Calculated properties

Task: estimate the HSE06 result for Sb substituting for Ge in Cu2HgGeSe3Te [Cm] (1 in 4).
Answer: near-Fermi-level density of states (DOS, window half-width ≈ 0.4 eV) 0.093 states/eV per atom

Q: What does LDA give for substitutional Ga on the Si site (site 1 of 3) in W3Nb2Si3C8 [P3m1] (16.7% Ga)?
A: The near-Fermi-level density of states (DOS, window half-width ≈ 0.4 eV) is 0.448 states/eV per atom.

Q: What does HSE06 give for substitutional Na on the Zr site in InZr2N MAX phase (1 in 16)?
A: The near-Fermi-level density of states (DOS, window half-width ≈ 0.4 eV) is 0.291 states/eV per atom.

Q: What does r2SCAN give for Se substituting for F (site 2 of 3) in Ba2F5 [Ibam] (1 in 20) (remark: doubtful: the average over energy may be far from the value at the Fermi level itself, and can even change the other way)?
A: The near-Fermi-level density of states (DOS, window half-width ≈ 0.4 eV) is 0.101 states/eV per atom.

Task: estimate the HSE06 result for Hf substituting for Nb (site 3 of 3) in TaNb5Mo6 [C2/m] (1 in 10).
Answer: near-Fermi-level density of states (DOS, window half-width ≈ 0.4 eV) 0.676 states/eV per atom

Task: estimate the r2SCAN result for a neutral vacant U site in ULi2N2 [P-3m1] (30-atom cell).
Answer: near-Fermi-level density of states (DOS, window half-width ≈ 0.4 eV) 0.283 states/eV per atom, spin polarization near the Fermi level 97.96 %, M_tot per cell 6 μ_B and maximum local spin moment 1.761 μ_B

Task: estimate the MS-B86bl result for a neutral vacant Zn site (next to 4 Pd and 4 Zn) in Zn2PdTi [F-43m] (32-atom cell).
Answer: near-Fermi-level density of states (DOS, window half-width ≈ 0.4 eV) 0.524 states/eV per atom

Task: estimate the vdW-DF-cx result for Al5Cu2AgCo2 [Cm] (remark: doubtful: the average over energy may be far from the value at the Fermi level itself, and can even change the other way).
Answer: near-Fermi-level density of states (DOS, window half-width ≈ 0.4 eV) 0.403 states/eV per atom